monoclinic ZrTa3N6 in P21/m, #11 | r²SCAN | ΔE_f -1.36 eV/atom
Ga8SbAs7 in F-43m | r2SCAN+rVV10 | ΔE_f -0.39 eV/atom